First-principles data

HSE06+D3 run on C₁₄H₈Hg₂I₄S₆ (space group P-1), +1.5% biaxial strain in the (001) plane finished: computed band gap = 2.70 eV
r²SCAN run on Nb5Pb (space group Cmmm) finished: volume = 18.9 Å³/atom